Relaxed structures from a DFT study of a regular Ga-O bond near the interface of SiO2 on the polar faces of GaN

They can include metastable forms and reference structures, such as a clean host or a free molecule. Learned potentials proposed many of the starting structures, and made any amorphous part.

A reaction's end (Ga79H8N75O73Si33), relaxed in r2SCAN:
268
Lattice="11.4786 0 0 -0.4415 11.4701 0 0.483 -0.349 25.1699" pbc="T T T"
N 2.296 8.855 0.433
N 8.452 7.208 0.507
N 4.587 11.12 0.601
N 9.373 4.189 0.696
N 6.242 4.887 0.743
N 3.216 5.739 0.713
N 0.111 6.487 0.712
N 5.404 8.017 0.684
N 1.88 0.467 0.844
N 1.002 3.474 0.845
N 10.702 9.568 0.823
N 7.713 10.361 0.841
N 10.306 1.194 0.903
N 7.189 1.931 0.895
N 4.102 2.728 0.963
Ga 4.065 9.353 1.216
Ga 3.71 0.888 1.348
Ga 8.007 5.438 1.266
Ga 1.873 7.068 1.262
Ga 10.246 7.74 1.252
Ga 7.191 8.554 1.323
Ga 1.021 10.095 1.315
Ga 6.75 0.119 1.385
Ga 8.969 2.437 1.435
Ga 2.755 4.002 1.434
Ga 11.115 4.745 1.359
Ga 4.991 6.208 1.37
Ga 0.556 1.709 1.498
Ga 5.872 3.191 1.523
Ga 9.447 10.894 1.492
N 1.889 7.048 3.245
N 10.242 7.777 3.241
N 4.083 9.32 3.216
N 6.743 0.123 3.344
N 3.67 0.892 3.328
N 11.138 4.725 3.316
N 8.05 5.497 3.255
N 4.978 6.258 3.31
N 7.181 8.538 3.276
N 1.013 10.072 3.277
N 0.574 1.68 3.418
N 8.943 2.44 3.387
N 5.86 3.193 3.436
N 2.758 3.98 3.366
N 9.409 10.847 3.415
Ga 3.207 5.772 3.946
Ga 0.111 6.524 3.901
Ga 8.498 7.262 3.935
Ga 5.405 8.051 3.92
Ga 2.34 8.817 3.926
Ga 10.733 9.542 3.944
Ga 1.903 0.378 3.963
Ga 10.279 1.172 4.023
Ga 7.182 1.902 4.009
Ga 4.075 2.681 4
Ga 0.991 3.477 3.995
Ga 9.366 4.242 3.962
Ga 6.307 4.999 3.98
Ga 7.627 10.317 3.97
Ga 4.535 11.081 3.958
N 1.887 0.377 5.917
N 7.166 1.912 5.946
N 0.99 3.459 5.926
N 9.363 4.241 5.913
N 6.297 4.999 5.927
N 3.222 5.759 5.892
N 0.119 6.518 5.874
N 8.497 7.273 5.898
N 5.418 8.046 5.893
N 2.344 8.824 5.889
N 10.739 9.553 5.897
N 7.627 10.319 5.926
N 4.538 11.086 5.922
N 10.278 1.16 5.969
N 4.069 2.69 5.95
Ga 8.932 2.448 6.539
Ga 11.14 4.727 6.53
Ga 1.899 7.034 6.501
Ga 10.262 7.786 6.534
Ga 9.407 10.815 6.545
Ga 6.747 0.124 6.569
Ga 3.644 0.889 6.554
Ga 0.587 1.669 6.564
Ga 5.85 3.212 6.556
Ga 2.743 3.99 6.555
Ga 8.046 5.505 6.592
Ga 4.977 6.268 6.571
Ga 7.18 8.543 6.569
Ga 4.105 9.307 6.57
Ga 1.008 10.075 6.57
N 1.924 7.036 8.429
N 6.757 0.129 8.527
N 3.637 0.892 8.506
N 0.6 1.66 8.52
N 8.915 2.445 8.467
N 5.837 3.219 8.505
N 2.713 4.002 8.497
N 11.135 4.705 8.474
N 4.984 6.264 8.536
N 10.256 7.788 8.489
N 7.191 8.548 8.535
N 4.122 9.307 8.546
N 1.009 10.079 8.546
N 9.428 10.802 8.496
N 8.027 5.5 8.557
Ga 10.263 1.165 9.018
Ga 0.154 6.511 8.997
Ga 7.158 1.939 9.134
Ga 4.043 2.718 9.067
Ga 9.367 4.211 9.131
Ga 2.329 8.785 9.139
Ga 4.538 11.123 9.128
Ga 1.899 0.384 9.221
Ga 0.971 3.45 9.185
Ga 6.258 4.975 9.241
Ga 3.209 5.764 9.178
Ga 8.505 7.275 9.2
Ga 5.455 8.019 9.208
Ga 10.741 9.533 9.204
Ga 7.667 10.332 9.169
N 10.23 1.176 10.896
N 0.222 6.511 10.862
N 3.979 2.749 10.953
N 7.12 1.948 11.083
N 9.352 4.197 11.071
N 3.223 5.758 11.102
N 2.369 8.787 11.088
N 7.732 10.358 11.117
N 4.527 11.143 11.115
N 0.898 3.42 11.212
N 8.504 7.261 11.179
N 5.481 8.043 11.231
N 10.785 9.475 11.244
N 1.919 0.39 11.263
N 6.211 4.946 11.255
Ga 4.122 9.331 11.485
Ga 11.102 4.833 11.603
Ga 6.793 0.152 11.704
Ga 3.732 1.037 11.74
Ga 0.436 1.562 11.703
Ga 8.918 2.406 11.669
Ga 5.714 3.11 11.732
Ga 10.346 7.585 11.667
Ga 9.53 10.896 11.681
Ga 2.714 3.993 11.797
Ga 8.013 5.44 11.772
Ga 1.889 6.99 11.785
Ga 7.267 8.611 11.893
Ga 1.09 10.022 11.906
Ga 4.91 6.259 11.96
O 10.634 6.038 13.053
O 10.933 0.293 13.187
O 4.884 2.053 13.216
H 2.728 3.952 13.323
H 1.675 6.936 13.295
O 6.646 -0.16 13.448
O 8.935 1.989 13.435
O 8.184 5.309 13.564
O 7.408 8.942 13.687
O 1.478 9.788 13.658
O 4.806 6.365 13.787
H 1.731 0.903 14.052
H 2.001 1.589 14.175
Si 9.609 5.58 14.242
Si 9.817 0.923 14.258
Si 7.071 10.359 14.412
Si 4.977 2.441 14.815
O 8.487 11.128 14.776
O 6.084 3.646 14.866
O 3.189 8.098 14.887
Si 2.397 9.507 14.939
O 10.146 4.25 14.96
O 3.548 10.665 14.964
Si 3.944 6.685 15.116
O 2.814 5.516 15.333
O 9.638 6.833 15.27
O 3.539 2.954 15.351
O 10.599 1.681 15.456
O 5.442 1.213 15.749
O 0.995 3.513 15.68
O 6.097 10.24 15.717
Si 10.905 3.207 15.929
Si 2.501 4.05 15.94
O 7.385 5.854 16.031
Si 4.741 11.093 15.982
Si 6.793 4.326 16.159
O 1.543 9.565 16.299
Si 8.536 6.957 16.434
O 4.8 6.802 16.53
O 8.202 8.536 16.648
O 7.917 3.305 16.702
O 10.512 9.891 16.857
O 5.632 4.455 17.291
O 10.365 3.352 17.468
O 2.621 4.127 17.526
Si 0.505 9.599 17.509
Si 9.031 9.664 17.485
O 4.234 10.817 17.492
O 8.116 10.986 17.679
Si 5.283 5.948 17.847
O 9.133 6.485 17.862
Si 8.834 3.212 18.045
O 0.526 8.173 18.3
O 0.931 10.798 18.533
O 6.616 6.441 18.678
O 8.584 1.831 18.827
Si 2.759 4.882 18.928
O 4.075 5.836 18.91
Si 4.884 -0.166 19.023
Si 8.018 0.328 18.991
O 9.38 9.205 19.007
O 6.427 0.288 19.143
O 8.374 4.376 19.086
Si 8.15 5.984 19.055
O 1.47 5.816 19.216
O 3.997 1.171 19.278
Si 0.996 7.315 19.597
O 2.925 3.674 19.968
O 4.038 10.059 20.007
Si 1.206 -0.125 20.059
O 2.269 8.071 20.24
O 1.646 1.42 20.269
Si 3.131 2.111 20.287
O 8.158 11.091 20.337
Si 9.439 10.112 20.358
O 8.606 6.635 20.452
O 10.707 11.106 20.479
O 11.237 7.149 20.651
Si 2.88 9.395 20.944
O 1.7 10.495 21.063
Si 9.775 7.375 21.298
O 9.483 8.961 21.478
O 3.957 2.19 21.671
O 5.349 0.034 22.328
O 3.251 8.941 22.468
Si 4.831 1.471 22.804
O 9.664 6.756 22.819
O 5.733 8.956 23.402
O 4.919 4.467 23.501
O 11.06 4.588 23.535
O 1.128 7.643 23.497
O 6.046 2.233 23.572
O 9.775 2.226 23.612
O 8.362 4.413 23.626
O 2.325 5.037 23.556
O 6.973 6.56 23.649
O 1.117 1.188 23.724
O 7.786 -0.249 23.798
O 4.273 6.908 23.794
O 8.319 8.634 23.826
Si 2.29 8.701 23.774
Ga 5.598 10.696 23.776
O 9.91 10.65 23.821
O 3.697 1.026 23.947
Ga 0.76 5.896 23.921
Si 8.528 7.048 23.936
O 1.633 10.196 23.87
Si 9.789 3.765 24.041
Ga 6.602 4.001 23.963
Ga 10.853 0.891 24.099
Si 3.774 5.379 24.085
Si 5.733 7.556 24.082
Si 8.443 10.168 24.239
Si 2.307 0.275 24.253
H 7.642 1.549 25.038
H 1.495 3.071 24.991
H 11.13 9.341 24.976
H 4.666 2.403 25.118

A reaction's end (Ga79H8N75O73Si33), relaxed in r2SCAN:
268
Lattice="11.4786 0 0 -0.4415 11.4701 0 0.483 -0.349 25.1699" pbc="T T T"
N 2.321 8.869 0.43
N 8.477 7.222 0.511
N 4.617 11.141 0.602
N 9.404 4.202 0.698
N 6.271 4.903 0.74
N 3.244 5.755 0.716
N 0.137 6.5 0.722
N 5.43 8.038 0.685
N 1.913 0.484 0.845
N 1.034 3.49 0.848
N 10.732 9.586 0.824
N 7.744 10.381 0.844
N 10.338 1.208 0.903
N 7.223 1.947 0.893
N 4.139 2.744 0.962
Ga 4.093 9.374 1.215
Ga 8.038 5.451 1.27
Ga 1.902 7.085 1.264
Ga 10.276 7.758 1.257
Ga 7.22 8.573 1.327
Ga 1.052 10.111 1.318
Ga 6.782 0.138 1.39
Ga 3.743 0.906 1.352
Ga 9.003 2.452 1.438
Ga 2.789 4.016 1.435
Ga 11.145 4.758 1.367
Ga 5.023 6.226 1.368
Ga 0.587 1.725 1.499
Ga 5.909 3.208 1.524
Ga 9.478 10.911 1.497
N 1.93 7.071 3.244
N 10.282 7.8 3.246
N 4.124 9.341 3.216
N 3.712 0.911 3.329
N 11.177 4.744 3.323
N 8.094 5.514 3.258
N 5.023 6.278 3.308
N 7.224 8.559 3.28
N 1.052 10.092 3.279
N 6.788 0.143 3.35
N 0.615 1.699 3.417
N 8.988 2.457 3.388
N 5.909 3.211 3.436
N 2.801 3.999 3.367
N 9.451 10.868 3.419
Ga 3.251 5.796 3.94
Ga 0.153 6.546 3.901
Ga 8.54 7.28 3.939
Ga 5.448 8.073 3.919
Ga 2.381 8.839 3.927
Ga 1.944 0.399 3.965
Ga 10.323 1.191 4.032
Ga 7.232 1.922 4.019
Ga 4.123 2.7 3.996
Ga 1.034 3.494 3.997
Ga 9.407 4.256 3.973
Ga 6.352 5.018 3.981
Ga 10.774 9.565 3.955
Ga 7.673 10.337 3.979
Ga 4.579 11.101 3.96
N 1.937 0.402 5.915
N 4.132 2.712 5.942
N 1.042 3.481 5.927
N 9.411 4.251 5.925
N 6.352 5.02 5.929
N 3.275 5.792 5.883
N 0.17 6.545 5.87
N 8.548 7.289 5.903
N 5.473 8.071 5.891
N 2.394 8.85 5.888
N 10.788 9.581 5.911
N 7.687 10.341 5.937
N 4.593 11.108 5.922
N 10.333 1.18 5.975
N 7.233 1.934 5.957
Ga 3.695 0.913 6.547
Ga 2.805 4.017 6.532
Ga 11.19 4.755 6.523
Ga 1.949 7.061 6.5
Ga 10.313 7.809 6.535
Ga 6.804 0.147 6.571
Ga 0.637 1.69 6.576
Ga 9 2.457 6.577
Ga 5.913 3.232 6.558
Ga 8.101 5.521 6.603
Ga 5.032 6.292 6.564
Ga 7.235 8.563 6.572
Ga 4.157 9.328 6.569
Ga 1.063 10.102 6.577
Ga 9.463 10.849 6.574
N 1.978 7.069 8.431
N 6.822 0.152 8.525
N 3.696 0.922 8.489
N 0.665 1.692 8.526
N 9.006 2.44 8.519
N 5.918 3.238 8.506
N 2.798 4.039 8.459
N 11.186 4.744 8.458
N 5.052 6.29 8.527
N 10.309 7.813 8.488
N 7.253 8.568 8.54
N 4.182 9.327 8.544
N 9.491 10.843 8.535
N 8.093 5.512 8.575
N 1.073 10.111 8.552
Ga 4.111 2.746 9.042
Ga 0.208 6.54 8.999
Ga 10.372 1.186 9.132
Ga 1.051 3.503 9.141
Ga 2.392 8.817 9.145
Ga 4.596 11.152 9.107
Ga 1.964 0.424 9.24
Ga 7.23 1.953 9.152
Ga 9.439 4.222 9.15
Ga 6.316 4.997 9.243
Ga 3.274 5.795 9.155
Ga 8.565 7.294 9.204
Ga 5.515 8.04 9.207
Ga 10.804 9.554 9.195
Ga 7.719 10.352 9.174
N 4.058 2.782 10.922
N 0.269 6.554 10.869
N 10.411 1.175 11.051
N 7.202 1.956 11.111
N 1.016 3.54 11.079
N 9.429 4.184 11.1
N 3.295 5.814 11.073
N 2.445 8.824 11.114
N 7.779 10.369 11.127
N 4.596 11.177 11.069
N 8.563 7.273 11.194
N 5.544 8.064 11.235
N 10.849 9.492 11.223
N 2.003 0.426 11.255
N 6.263 4.972 11.263
Ga 4.208 9.377 11.476
Ga 11.189 4.857 11.595
Ga 9.572 10.871 11.649
Ga 6.841 0.162 11.724
Ga 3.801 1.063 11.711
Ga 9.019 2.381 11.707
Ga 5.777 3.126 11.714
Ga 2.789 4.046 11.742
Ga 10.401 7.611 11.665
Ga 8.075 5.44 11.764
Ga 1.95 7.015 11.774
Ga 0.641 1.769 11.859
Ga 7.317 8.619 11.907
Ga 1.156 10.065 11.862
Ga 4.953 6.291 11.969
O 10.68 5.994 13.085
O 4.887 2.004 13.179
H 2.81 3.986 13.266
H 1.708 6.919 13.274
O 8.882 1.729 13.415
H 0.666 1.928 13.393
O 6.065 11.134 13.41
O 10.134 11.198 13.534
O 8.203 5.264 13.555
O 7.433 8.903 13.721
O 1.197 9.751 13.684
O 4.71 6.43 13.793
H 10.807 10.622 13.951
Si 9.628 5.514 14.243
Si 9.572 0.762 14.467
Si 6.885 10.241 14.464
Si 4.906 2.372 14.782
O 6.009 3.583 14.861
O 10.101 4.141 14.944
O 2.992 8.06 14.944
Si 2.199 9.472 14.933
O 3.333 10.646 14.916
Si 3.814 6.662 15.12
O 8.122 11.14 15.081
O 3.455 2.866 15.297
O 2.73 5.436 15.305
O 9.614 6.741 15.307
O 10.467 1.565 15.538
O 5.355 1.113 15.69
O 0.922 3.397 15.737
O 5.813 10.038 15.675
Si 2.433 3.961 15.92
Si 4.545 11.017 15.944
Si 10.828 3.112 15.953
O 7.305 5.799 16.007
Si 6.708 4.277 16.152
O 1.363 9.591 16.295
Si 8.467 6.88 16.428
O 4.67 6.756 16.541
O 8.108 8.456 16.637
O 7.827 3.25 16.7
O 10.355 9.893 16.852
O 5.545 4.413 17.276
O 10.265 3.287 17.482
O 2.609 4.054 17.503
Si 0.348 9.604 17.523
Si 8.881 9.611 17.49
O 4.052 10.802 17.466
O 7.911 10.883 17.711
Si 5.181 5.897 17.846
O 9.041 6.416 17.869
Si 8.731 3.147 18.053
O 0.406 8.169 18.291
O 0.771 10.802 18.544
O 6.522 6.388 18.672
O 8.469 1.756 18.817
Si 2.661 4.827 18.904
O 3.992 5.762 18.929
Si 4.725 -0.174 18.992
Si 7.86 0.27 19.007
O 9.276 9.169 19.005
O 6.268 0.27 19.136
O 8.266 4.311 19.092
O 1.368 5.782 19.113
Si 8.053 5.924 19.06
O 3.847 1.168 19.239
Si 0.905 7.271 19.552
O 2.745 3.634 19.974
O 3.88 10.06 19.983
Si 1.069 -0.172 20.094
O 2.2 7.99 20.198
Si 3.024 2.083 20.305
O 8.004 11.025 20.348
O 1.562 1.346 20.369
Si 9.312 10.079 20.359
O 8.526 6.579 20.453
O 10.555 11.104 20.487
O 11.16 7.1 20.619
Si 2.762 9.33 20.915
O 1.518 10.357 21.054
Si 9.704 7.332 21.278
O 9.398 8.916 21.462
O 3.939 2.182 21.634
O 5.345 0.042 22.323
O 3.211 8.895 22.419
Si 4.833 1.49 22.778
O 9.638 6.742 22.808
O 5.721 8.977 23.401
O 6.06 2.254 23.526
O 4.934 4.485 23.501
O 11.076 4.607 23.532
O 1.111 7.667 23.524
O 9.803 2.238 23.613
O 8.38 4.417 23.63
O 2.342 5.061 23.56
O 1.139 1.194 23.723
O 6.978 6.574 23.654
O 7.808 -0.239 23.791
O 4.286 6.927 23.801
O 8.325 8.644 23.84
Si 2.3 8.704 23.771
Ga 5.617 10.722 23.771
O 9.93 10.657 23.814
O 3.713 1.07 23.942
Ga 0.775 5.91 23.932
Si 8.533 7.057 23.945
O 1.691 10.218 23.863
Si 9.811 3.777 24.043
Ga 6.618 4.012 23.957
Ga 10.875 0.899 24.1
Si 3.793 5.397 24.09
Si 5.745 7.578 24.085
Si 8.464 10.181 24.243
Si 2.337 0.297 24.256
H 7.683 1.563 25.036
H 1.526 3.09 24.994
H 11.158 9.354 24.977
H 4.696 2.415 25.116

A reaction's end (Ga79H8N75O73Si33), relaxed in HSE06:
268
Lattice="11.4786 0 0 -0.4415 11.4701 0 0.483 -0.349 25.1699" pbc="T T T"
N 2.303 8.861 0.446
N 8.457 7.217 0.513
N 4.591 11.126 0.616
N 9.379 4.196 0.707
N 3.222 5.744 0.722
N 0.117 6.492 0.725
N 5.409 8.022 0.697
N 6.245 4.891 0.751
N 10.707 9.575 0.833
N 1.887 0.471 0.856
N 10.309 1.201 0.914
N 7.193 1.936 0.908
N 1.007 3.479 0.857
N 7.717 10.364 0.856
N 4.107 2.731 0.973
Ga 4.071 9.359 1.226
Ga 8.01 5.445 1.268
Ga 1.879 7.073 1.27
Ga 10.252 7.747 1.259
Ga 7.196 8.557 1.331
Ga 1.026 10.099 1.322
Ga 6.755 0.125 1.395
Ga 3.715 0.893 1.361
Ga 8.973 2.444 1.442
Ga 2.761 4.006 1.44
Ga 11.12 4.751 1.367
Ga 4.995 6.213 1.376
Ga 0.56 1.714 1.504
Ga 5.875 3.196 1.53
Ga 9.452 10.9 1.498
N 10.246 7.783 3.246
N 4.087 9.325 3.224
N 3.674 0.897 3.337
N 11.141 4.731 3.323
N 8.054 5.503 3.257
N 4.982 6.263 3.316
N 1.894 7.054 3.251
N 7.185 8.543 3.282
N 1.017 10.077 3.283
N 6.747 0.128 3.352
N 0.578 1.685 3.423
N 8.946 2.446 3.393
N 5.863 3.199 3.442
N 2.762 3.985 3.371
N 9.413 10.853 3.42
Ga 3.211 5.778 3.949
Ga 0.115 6.53 3.904
Ga 8.502 7.267 3.937
Ga 5.409 8.056 3.924
Ga 2.344 8.822 3.931
Ga 10.737 9.547 3.946
Ga 1.906 0.383 3.966
Ga 10.283 1.177 4.025
Ga 7.185 1.908 4.012
Ga 4.078 2.687 4.003
Ga 0.995 3.481 3.997
Ga 9.369 4.248 3.964
Ga 6.311 5.005 3.981
Ga 7.631 10.321 3.972
Ga 4.539 11.085 3.962
N 1.89 0.382 5.918
N 7.169 1.917 5.947
N 0.993 3.465 5.927
N 9.365 4.247 5.914
N 6.3 5.004 5.927
N 3.224 5.764 5.894
N 0.122 6.524 5.876
N 8.5 7.278 5.899
N 5.421 8.051 5.895
N 2.346 8.828 5.891
N 10.741 9.557 5.898
N 7.63 10.324 5.926
N 4.54 11.09 5.925
N 10.28 1.165 5.97
N 4.072 2.695 5.952
Ga 8.934 2.454 6.536
Ga 11.142 4.733 6.527
Ga 1.901 7.038 6.5
Ga 10.265 7.791 6.534
Ga 9.41 10.82 6.543
Ga 6.751 0.129 6.565
Ga 3.646 0.894 6.552
Ga 0.589 1.674 6.561
Ga 5.853 3.218 6.554
Ga 2.746 3.996 6.553
Ga 8.048 5.51 6.59
Ga 4.979 6.273 6.569
Ga 7.183 8.547 6.567
Ga 4.108 9.311 6.57
Ga 1.01 10.08 6.567
N 1.923 7.04 8.427
N 6.759 0.134 8.521
N 3.638 0.897 8.502
N 0.602 1.664 8.516
N 8.917 2.45 8.463
N 5.839 3.225 8.501
N 2.714 4.006 8.493
N 11.136 4.71 8.47
N 4.985 6.268 8.532
N 10.257 7.792 8.487
N 7.193 8.552 8.531
N 4.123 9.31 8.546
N 1.01 10.084 8.54
N 9.429 10.806 8.492
N 8.027 5.505 8.553
Ga 10.264 1.169 9.009
Ga 0.154 6.515 8.993
Ga 7.159 1.944 9.126
Ga 4.044 2.723 9.058
Ga 9.367 4.217 9.124
Ga 2.328 8.79 9.132
Ga 4.541 11.129 9.118
Ga 1.901 0.387 9.213
Ga 0.972 3.455 9.178
Ga 6.259 4.98 9.238
Ga 3.21 5.768 9.171
Ga 8.506 7.279 9.194
Ga 5.457 8.021 9.201
Ga 10.743 9.538 9.199
Ga 7.668 10.337 9.161
N 10.232 1.18 10.886
N 3.98 2.753 10.944
N 0.217 6.515 10.858
N 7.12 1.952 11.072
N 9.351 4.202 11.062
N 3.223 5.763 11.094
N 2.369 8.794 11.079
N 7.734 10.365 11.107
N 4.526 11.147 11.103
N 0.894 3.425 11.2
N 8.503 7.267 11.172
N 5.48 8.048 11.221
N 10.785 9.479 11.236
N 1.92 0.393 11.255
N 6.212 4.951 11.251
Ga 4.122 9.336 11.459
Ga 11.098 4.838 11.595
Ga 6.792 0.157 11.691
Ga 3.731 1.04 11.721
Ga 0.438 1.568 11.682
Ga 8.918 2.409 11.654
Ga 5.713 3.113 11.72
Ga 10.343 7.59 11.656
Ga 9.531 10.901 11.668
Ga 2.711 3.997 11.781
Ga 8.015 5.445 11.767
Ga 1.888 6.995 11.771
Ga 7.265 8.62 11.88
Ga 1.09 10.024 11.903
Ga 4.908 6.264 11.954
O 10.627 6.04 13.047
O 10.922 0.297 13.172
O 4.879 2.069 13.206
H 2.717 3.946 13.311
H 1.667 6.941 13.285
O 6.638 -0.154 13.432
O 8.942 1.996 13.417
O 8.19 5.306 13.556
O 7.4 8.959 13.67
O 1.487 9.777 13.652
O 4.785 6.378 13.781
H 1.709 0.9 14.045
Si 9.812 0.928 14.242
H 1.994 1.58 14.171
Si 9.608 5.579 14.239
Si 7.063 10.372 14.395
Si 4.963 2.436 14.809
O 8.477 11.14 14.756
O 6.072 3.635 14.884
O 3.161 8.078 14.912
Si 2.382 9.491 14.945
O 10.152 4.256 14.964
O 3.54 10.636 14.981
Si 3.928 6.672 15.116
O 3.525 2.946 15.343
O 2.804 5.498 15.318
O 9.623 6.825 15.273
O 10.591 1.683 15.44
O 5.414 1.201 15.734
O 0.987 3.501 15.693
O 6.096 10.248 15.702
Si 10.897 3.201 15.928
Si 2.492 4.04 15.937
O 7.377 5.835 16.036
Si 4.735 11.084 15.981
Si 6.785 4.31 16.173
O 1.515 9.557 16.293
Si 8.525 6.937 16.44
O 4.786 6.771 16.531
O 7.909 3.293 16.713
O 8.19 8.512 16.666
O 10.494 9.865 16.864
O 5.631 4.438 17.307
O 10.354 3.333 17.465
O 2.622 4.132 17.519
Si 0.488 9.584 17.509
Si 9.017 9.643 17.496
O 4.251 10.81 17.497
O 8.105 10.963 17.691
Si 5.277 5.93 17.852
O 9.122 6.459 17.863
Si 8.828 3.196 18.05
O 0.528 8.162 18.306
O 0.908 10.788 18.526
O 6.61 6.422 18.683
O 8.578 1.813 18.828
Si 2.755 4.87 18.928
O 4.072 5.82 18.918
Si 4.888 -0.181 19.03
Si 8.015 0.313 19
O 9.375 9.194 19.016
O 8.371 4.357 19.094
Si 8.143 5.963 19.058
O 6.428 0.269 19.165
O 1.467 5.802 19.221
O 4.002 1.153 19.286
Si 0.993 7.3 19.6
O 2.916 3.652 19.955
O 4.033 10.044 20.009
Si 1.201 -0.142 20.053
O 2.269 8.049 20.243
O 1.651 1.397 20.27
Si 3.131 2.094 20.285
O 8.162 11.083 20.344
O 8.605 6.62 20.449
Si 9.438 10.103 20.361
O 10.705 11.094 20.482
O 11.232 7.138 20.652
Si 2.875 9.375 20.941
O 1.69 10.467 21.046
Si 9.769 7.365 21.294
O 9.481 8.95 21.476
O 3.954 2.186 21.669
O 5.353 0.047 22.352
O 3.245 8.931 22.465
Si 4.827 1.482 22.811
O 9.649 6.761 22.818
O 5.727 8.966 23.425
O 4.933 4.502 23.501
O 1.138 7.648 23.522
O 9.792 2.242 23.623
O 6.032 2.255 23.578
O 8.366 4.42 23.645
O 11.059 4.608 23.551
O 2.337 5.046 23.569
O 1.121 1.182 23.747
O 6.973 6.573 23.663
O 7.788 -0.242 23.826
O 4.272 6.926 23.817
O 8.316 8.643 23.839
Si 2.303 8.701 23.785
Ga 5.603 10.706 23.792
O 9.907 10.657 23.845
Ga 0.774 5.9 23.935
Si 8.526 7.058 23.943
O 1.661 10.201 23.881
O 3.696 1.042 23.955
Ga 6.605 4.013 23.969
Ga 10.854 0.898 24.11
Si 9.795 3.778 24.053
Si 3.783 5.394 24.096
Si 5.736 7.566 24.099
Si 2.316 0.279 24.268
Si 8.443 10.173 24.259
H 1.5 3.074 25.005
H 11.134 9.348 24.988
H 7.647 1.551 25.054
H 4.671 2.398 25.129
